Computed values

formula  symmetry  system  theory  remark  result
MgNi6As4 (magnesium nickel arsenide)  P-6m2, no. 187  -  PBEsol+DMFT  -  largest lasting moment of a d shell in the paramagnet 0.068 μB; largest instantaneous moment of a d shell 1.004 μB; mass enhancement of the quasiparticles 1.292
ilmenite MgO3Ti  -  point defect Y_Mg, 1 of 8 replaced  PBEsol+DMFT  doubtful: differences from other cells or methods may come from unequal k-meshes, smearings or other settings  largest lasting moment of a d shell in the paramagnet 0.814 μB; largest instantaneous moment of a d shell 1.370 μB
CaFeNiAs2 (calcium iron nickel arsenide)  I-4m2, no. 119  -  PBEsol+DMFT  not the ground state  largest lasting moment of a d shell in the paramagnet 1.512 μB; largest instantaneous moment of a d shell 2.146 μB
Al2GaIr2PdTa3  Amm2, no. 38  -  PBEsol+DMFT  -  largest lasting moment of a d shell in the paramagnet 0.019 μB; largest instantaneous moment of a d shell 0.774 μB; mass enhancement of the quasiparticles 1.002
(11-20) C3OTi4 surface  R-3m, no. 166  4.6 Å thick film  PBEsol+DMFT  -  largest lasting moment of a d shell in the paramagnet 0.076 μB; largest instantaneous moment of a d shell 1.551 μB; mass enhancement of the quasiparticles 1.135
SrMnF5 (strontium manganese fluoride)  C2/c, no. 15  -  PBEsol+DMFT  not the ground state  largest lasting moment of a d shell in the paramagnet 3.921 μB; largest instantaneous moment of a d shell 3.968 μB
Na2Fe2OSe2  I4/mmm  neutral Se vacancy, 35-atom cell  PBEsol+DMFT  -  largest lasting moment of a d shell in the paramagnet 3.373 μB; largest instantaneous moment of a d shell 3.445 μB
Co2B (cobalt boride)  I4/mcm, no. 140  (100) face, 7.4 Å thick film  PBEsol+DMFT  -  largest lasting moment of a d shell in the paramagnet 1.060 μB; largest instantaneous moment of a d shell 1.644 μB; mass enhancement of the quasiparticles 2.475
CoGaGe  P4/nmm  (100) surface, 11.8 Å film  PBEsol+DMFT  -  largest lasting moment of a d shell in the paramagnet 0.253 μB; largest instantaneous moment of a d shell 1.395 μB; mass enhancement of the quasiparticles 1.358
intermetallic TiNbFe4  F-43m, no. 216  -  PBEsol+DMFT  -  largest lasting moment of a d shell in the paramagnet 0.819 μB; largest instantaneous moment of a d shell 1.996 μB
IrCoCuAl  F-43m  (110) surface, 8.2 Å film  PBEsol+DMFT  -  largest lasting moment of a d shell in the paramagnet 1.557 μB; largest instantaneous moment of a d shell 1.825 μB; mass enhancement of the quasiparticles 2.825
CoGe7Pd2Sb  P1, no. 1  -  PBEsol+DMFT  -  largest lasting moment of a d shell in the paramagnet 0.037 μB; largest instantaneous moment of a d shell 1.318 μB; mass enhancement of the quasiparticles 1.048
Hf10VSnSb4 (hafnium vanadium tin antimonide)  C2, no. 5  point defect Ta_Hf (6-fold site), 1 of 20 replaced  PBEsol+DMFT  -  largest lasting moment of a d shell in the paramagnet 0.522 μB; largest instantaneous moment of a d shell 1.959 μB
VHfTaO6  P42nm  (100) surface, 4.7 Å film  PBEsol+DMFT  -  largest lasting moment of a d shell in the paramagnet 1.938 μB; largest instantaneous moment of a d shell 2.146 μB
CrWN2 (chromium tungsten nitride)  R3m, no. 160  -  PBEsol+DMFT  not the ground state  largest lasting moment of a d shell in the paramagnet 2.759 μB; largest instantaneous moment of a d shell 3.083 μB
Fe4Ge (iron germanide)  -  (110)-oriented slab, thickness ≈ 9 Å, Mo substituted for the outermost Fe  PBEsol+DMFT  -  largest lasting moment of a d shell in the paramagnet 1.532 μB; largest instantaneous moment of a d shell 2.180 μB
Mn2AlB2  P4/mbm  -  PBEsol+DMFT  -  largest lasting moment of a d shell in the paramagnet 0.514 μB; largest instantaneous moment of a d shell 1.854 μB
intermetallic Pt3Al  Pm-3m, no. 221  point defect Mo_Al, 1 of 8 replaced  PBEsol+DMFT  -  largest lasting moment of a d shell in the paramagnet 0.000 μB; largest instantaneous moment of a d shell 1.771 μB
Zr3Mn3Ge2Si  P-62m  (10-10) surface, 5.7 Å film  PBEsol+DMFT  -  largest lasting moment of a d shell in the paramagnet 3.016 μB; largest instantaneous moment of a d shell 3.304 μB
intermetallic Mg2Ru2Sn  -  (100)-oriented slab, thickness: approx. 10 Å, indexing: ordered cell, substitution: Zn for outermost Mg  PBEsol+DMFT  -  largest lasting moment of a d shell in the paramagnet 0.552 μB; largest instantaneous moment of a d shell 1.536 μB; mass enhancement of the quasiparticles 1.435
Ni3In  Pm-3m  Ca substituting for Ni, 1 in 24  PBEsol+DMFT  -  largest lasting moment of a d shell in the paramagnet 0.290 μB; largest instantaneous moment of a d shell 1.017 μB
(110) intermetallic PdNiIn2 surface  Fm-3m, no. 225  4.5 Å thick film  PBEsol+DMFT  -  largest lasting moment of a d shell in the paramagnet 0.162 μB; largest instantaneous moment of a d shell 0.969 μB; mass enhancement of the quasiparticles 1.337
MnS2 (manganese sulfide)  -  point defect Fe_Mn in a sheet, 14.3% Fe substitution  PBEsol+DMFT  -  largest lasting moment of a d shell in the paramagnet 3.157 μB; largest instantaneous moment of a d shell 3.392 μB
intermetallic Ir3Co4  R-3m, no. 166  -  PBEsol+DMFT  -  largest lasting moment of a d shell in the paramagnet 0.819 μB; largest instantaneous moment of a d shell 1.653 μB; mass enhancement of the quasiparticles 1.992
intermetallic Co2CuAl3  P4/mmm, no. 123  -  PBEsol+DMFT  -  largest lasting moment of a d shell in the paramagnet 0.160 μB; largest instantaneous moment of a d shell 1.315 μB; mass enhancement of the quasiparticles 1.352
Ti4P5 (titanium phosphide)  I4/m, no. 87  -  PBEsol+DMFT  -  largest lasting moment of a d shell in the paramagnet 0.074 μB; largest instantaneous moment of a d shell 1.562 μB; mass enhancement of the quasiparticles 1.108
intermetallic CrCoPt2  P4/mmm, no. 123  point defect Pt_Cr^0, 32-atom simulation cell  PBEsol+DMFT  -  largest lasting moment of a d shell in the paramagnet 3.049 μB; largest instantaneous moment of a d shell 3.435 μB
BaCoO7P2  P-1, no. 2  -  PBEsol+DMFT  -  largest lasting moment of a d shell in the paramagnet 2.897 μB; largest instantaneous moment of a d shell 2.916 μB
wolframite-type MoNiO4  P2/c, no. 13  point defect Re_Mo, 1 of 4 replaced  PBEsol+DMFT  not the ground state  largest lasting moment of a d shell in the paramagnet 1.799 μB; largest instantaneous moment of a d shell 1.865 μB
(101) intermetallic FeRh2Al3 surface  P4/mmm, no. 123  8.3 Å thick film  PBEsol+DMFT  -  largest lasting moment of a d shell in the paramagnet 1.221 μB; largest instantaneous moment of a d shell 2.012 μB; mass enhancement of the quasiparticles 2.305
Ni3P (nickel phosphide)  Cmcm, no. 63  -  PBEsol+DMFT  -  largest lasting moment of a d shell in the paramagnet 0.040 μB; largest instantaneous moment of a d shell 0.993 μB; mass enhancement of the quasiparticles 1.336
CuAl2-type FeGe2  -  point defect Sc_Ge, 1 of 16 replaced  PBEsol+DMFT  -  largest lasting moment of a d shell in the paramagnet 1.135 μB; largest instantaneous moment of a d shell 1.983 μB